crystal & space group & case & method & defect formation energy at mid-gap under the most favorable growth conditions [eV] \\
\hline
Ag2GeSeS2 & Cmc21 & Co dopant on an Ag site (Co_Ag) & the study of a defect (r2SCAN, against HSE06's band edges) & 0.45 \\